DFT results

With LAK, we obtain for a neutral Hf-on-Zr antisite in Ba3HfZr2O9 [P2/m] (30-atom cell) a calculated largest gap near EF of 4.062 eV and a calculated energy gap between occupied and unoccupied states of 4.062 eV.
With r²SCAN, we obtain for orthorhombic ordered Sn0.5Ge0.5(100) surface [Pmna] (H-passivated thin film, t = 6.4 Å) an E_surf with the bulk solid and H2 molecules as reference states of 0.344 J/m².
With LDA, we obtain for gamma-Ni(111) surface (13.8 Å slab) an E_vac − EF of 5.5 eV. When it is measured, the work function is 5.35 eV (fcc, single crystal, (111) face, photoemission).
With r²SCAN, we obtain for rhombohedral Cu5Zn2(11-20) surface [R-3m] (3.9 Å slab) a density of states within about 0.2 eV of the Fermi energy of 0.352 states/eV per atom.